compound & system & functional & remark & transition level above valence band of monoclinic HfO2 (+1/0) [eV] \\
\hline
an O vacancy near the interface of monoclinic HfO2(001) on amorphous SiO2 & 1.9 Å into the amorphous SiO2 from interface 2, at a site bonded to 2 Si & r2SCAN meta-GGA & one site in one model; a metastable level in HSE06; the same calculation in HSE06 missed its lab check & 0.43 \\